Crystal & Symmetry & Theory & Result & expt. \\
\hline
ScPd2Li & Fm-3m & MS2 & mean atomic volume 16 Å³/atom & - \\
Fe5Co2Ge & I4/mmm & SevenNet-0 (machine-learned potential) & heat of formation -0.1 eV atom⁻¹ & - \\
Bi2S3 & P-421c & DFT (r2SCAN) & ρ 5.683 g cm⁻³; average nearest-neighbor distance ⟨d$_{NN}$⟩ 2.637 angstrom; lattice constant a 9.352 angstrom; c 6.871 angstrom; mean first-shell distance at the S site 2.726 angstrom & Bi2S3 (Pnma): density = 6.82 g/cm³ \\
cubic perovskite cesium lead fluoride & - & HSE06@PBE & theoretical bandgap 3.7 eV & - \\